We ran rev-vdW-DF2 on r2SCAN+rVV10 geometries on one Kr atom in OSG (SiCOH) with one methyl group per Si atom (modeled as Si₂₂C₂₂O₃₃H₆₆) (remark: not checked against measurements; the glass is a bond-switching model) and found that its solution energy E_sol at the lowest-energy site (gas-phase reference, negative = bound, median over 5 simulation cells) is -0.18 eV.
When one H2 molecule in As₂Se₃ (amorphous) is calculated with rev-vdW-DF2 on r2SCAN+rVV10 geometries (remark: not checked against measurements; a learned potential made the glass), the solution energy E_sol at the lowest-energy site (gas-phase reference, negative = bound, median over 5 simulation cells) is -0.07 eV.
We ran r2SCAN+rVV10 on one triplet O2 molecule in Al₂O₃ (amorphous) (remark: not checked against measurements; a learned potential made the glass; the search can miss sites where the gas takes an electron or reacts) and found that its solution energy E_sol at the lowest-energy site (gas-phase reference, negative = bound, median over 5 simulation cells) is 0.43 eV and its zero-point-corrected solution energy at the lowest-energy site (gas-phase reference, negative when bound, median over 5 cells) is 0.48 eV.
When one Kr atom in hydrogenated a-Si containing 10 atomic percent hydrogen (represented by H₁₂Si₁₀₈) is calculated with rev-vdW-DF2 on r2SCAN+rVV10 geometries (remark: not checked against measurements; a learned potential made the glass), the solution energy E_sol at the lowest-energy site (gas-phase reference, negative = bound, median over 5 simulation cells) is 0.19 eV.